When AgHg$_{8}$Cd$_{7}$Se$_{8}$S$_{8}$ [#1] is calculated with r2SCAN+rVV10, the shear modulus μ is 11 GPa and the Young's modulus is 32 GPa.
We ran r2SCAN meta-GGA on MgZr6N [P-1] and found that its shear modulus μ is 39 GPa and its Young's modulus is 102 GPa.
When Sc5AsS4 [C2/m] is calculated with r2SCAN meta-GGA, the shear modulus μ is 61 GPa and the Young's modulus is 152 GPa.
When the barium palladium hydride Ba$_{2}$Pd$_{10}$H [#35] is calculated with r2SCAN meta-GGA, the shear modulus μ is 40 GPa and the Young's modulus is 106 GPa.
When the gallium aluminum telluride GaAlTe$_{3}$ [#9] is calculated with r2SCAN meta-GGA, the shear modulus μ is 18 GPa and the Young's modulus is 44 GPa.
When the Fe-Ni compound Fe$_{5}$Ni [#65] is calculated with r2SCAN meta-GGA, the shear modulus μ is 90 GPa and the Young's modulus is 232 GPa.
When LaNiRuGe2 [I-4m2] is calculated with r2SCAN meta-GGA, the shear modulus μ is 65 GPa and the Young's modulus is 166 GPa.
We ran DFT (PBEsol) on Sc$_{4}$AsTe$_{3}$ [#65] and found that its shear modulus μ is 40 GPa and its Young's modulus is 102 GPa.
When Bi$_{4}$InSe$_{5}$S$_{2}$ [#12] is calculated with r2SCAN+rVV10, the shear modulus μ is 17 GPa and the Young's modulus is 44 GPa.
We ran r2SCAN meta-GGA on Er$_{2}$GeS [#166] and found that its shear modulus μ is 50 GPa and its Young's modulus is 125 GPa.
We ran r2SCAN meta-GGA on Bi7WSi8O28 [P1] and found that its shear modulus μ is 46 GPa and its Young's modulus is 119 GPa.
We ran r2SCAN meta-GGA on the samarium bismuth oxide SmBi$_{3}$O$_{6}$ [#205] and found that its shear modulus μ is 31 GPa and its Young's modulus is 80 GPa.
We ran r2SCAN+U on huntite-type PrFe$_{3}$(BO$_{3}$)$_{4}$ and found that its shear modulus μ is 56 GPa and its Young's modulus is 151 GPa.
We ran r2SCAN meta-GGA on the sodium gadolinium copper sulfide NaGd$_{2}$CuS$_{4}$ [#63] and found that its shear modulus μ is 31 GPa and its Young's modulus is 78 GPa.
We ran r2SCAN+rVV10 on MnSbS$_{3}$ [#12] and found that its shear modulus μ is 16 GPa and its Young's modulus is 43 GPa.
We ran r2SCAN+U+rVV10 on the lithium titanium vanadium oxide LiTiVO$_{4}$ [#74] and found that its shear modulus μ is 72 GPa and its Young's modulus is 183 GPa.
We ran r2SCAN meta-GGA on the calcium ruthenium oxide CaRuO$_{4}$ [#60] and found that its shear modulus μ is 22 GPa and its Young's modulus is 61 GPa.
We ran r2SCAN meta-GGA on the Nb-Au compound Nb$_{2}$Au [#139] and found that its shear modulus μ is 35 GPa and its Young's modulus is 99 GPa.
We ran r2SCAN meta-GGA on the Pt-Cd-Ga compound Pt$_{3}$Cd$_{2}$Ga [#166] and found that its shear modulus μ is 58 GPa and its Young's modulus is 155 GPa.
When FeIrSb4C6O6F26 [P1] is calculated with r2SCAN+rVV10, the shear modulus μ is 6 GPa and the Young's modulus is 15 GPa.
We ran r2SCAN meta-GGA on the Zr-Co-Sn compound Zr$_{6}$CoSn$_{2}$ [#189] and found that its shear modulus μ is 60 GPa and its Young's modulus is 153 GPa.
We ran r2SCAN+rVV10 on C$_{3}$O$_{6}$N$_{8}$ [#18] and found that its shear modulus μ is 7 GPa and its Young's modulus is 19 GPa.
When the rubidium indium sulfide Rb$_{4}$In$_{2}$S$_{5}$ [#2] is calculated with r2SCAN+rVV10, the shear modulus μ is 9 GPa and the Young's modulus is 24 GPa.
We ran r2SCAN+rVV10 on Y5Ge2Sb2 [Cmce] and found that its shear modulus μ is 38 GPa and its Young's modulus is 97 GPa.
We ran r2SCAN+D4 on Hg$_{2}$SiO$_{4}$ [#60] and found that its shear modulus μ is 17 GPa and its Young's modulus is 43 GPa.
When Y$_{5}$GeTe$_{4}$ [#87] is calculated with r2SCAN+rVV10, the shear modulus μ is 37 GPa and the Young's modulus is 93 GPa.
We ran r2SCAN meta-GGA on RuRh5 [Cmmm] and found that its shear modulus μ is 175 GPa and its Young's modulus is 437 GPa.
We ran r2SCAN meta-GGA on the Sr-Ni compound SrNi$_{3}$ [#166] and found that its shear modulus μ is 39 GPa and its Young's modulus is 104 GPa.
We ran r2SCAN+D4 on PrO(NO3) [Aem2] and found that its shear modulus μ is 29 GPa and its Young's modulus is 72 GPa.
When the lanthanum palladium phosphide La$_{3}$Pd$_{4}$P$_{4}$ [#71] is calculated with r2SCAN meta-GGA, the shear modulus μ is 58 GPa and the Young's modulus is 149 GPa.
We ran r2SCAN+rVV10 on Ag32Sn7ReSe32 [Cm] and found that its shear modulus μ is 10 GPa and its Young's modulus is 28 GPa.
We ran r2SCAN meta-GGA on Y7Sc24MoO48 [R-3] and found that its shear modulus μ is 79 GPa and its Young's modulus is 206 GPa.